First-principles data

According to GGA-PBEsol, ordered Ga0.25Al0.75As0.5Sb0.25P0.25 in Pm has an energy of formation of -0.32 eV/atom.

At the LDA level, MoCo3Si5 in P3m1 (remark: doubtful: it includes the strain energy of another functional's geometry) shows an energy of formation of -0.53 eV/atom.

According to OFR2, Sc3Sn3Si2 in P-62m (remark: doubtful: it includes the strain energy of another functional's geometry) has an energy of formation of -0.46 eV/atom.

According to PET-OMAD-S (machine-learned potential), Be2SnPbSb4 in I-4 has an energy of formation of 0.09 eV/atom.

At the GGA-PBEsol level, YAu4Sn in P4/mmm shows an energy of formation of -0.48 eV/atom.

At the HSE level, ordered Ga0.125Al0.875As in Pmm2 shows an energy of formation of -0.62 eV/atom.

At the HSE level, Ti3MoC4 in I4/mmm (remark: doubtful: it includes the strain energy of another functional's geometry) shows an energy of formation of -0.80 eV/atom.

At the r²SCAN level, Nb7Ir6 in R-3m shows an energy of formation of -0.54 eV/atom.